{"compound": "Al₂BiP", "space_group": "R3m, #160", "system": "same cell size and shape as Al₂PSb", "method": "r2SCAN", "calculated smallest direct gap [eV]": 0.182}